Calculated properties

[Cu(Me-amd)]2/HCOOH thermal ALD of Cu on Cu(111), doses: 10 Pa for 2 s then 100 Pa for 10 s, with 5 s purges, Me-amd: N,N'-dimethylacetamidinate by a mean-field microkinetic model on optB88-vdW//rev-vdW-DF2 (worse than guessing on published processes) (remark: this model missed its lab check; the precursor already loosens a ligand as it lands; the model has no sink for the precursor's carbon, so any that stays limits growth; unlimited, CVD-like growth from an endless supply of gas) → net Cu growth per cycle at 200 °C 47 atoms/nm², net Cu growth per cycle at 300 °C 6000 atoms/nm², net Cu growth per cycle at 400 °C 170000 atoms/nm²